Calculated properties

PBEsol gives Al2Ga2N3As in P3m1 (at p = 20 GPa) a mean atomic volume of 11.7 A^3/atom.
HSE06+D3 predicts that TlCl2Br in Cm (at p = 3 GPa) has a mean atomic volume of 26.2 A^3/atom.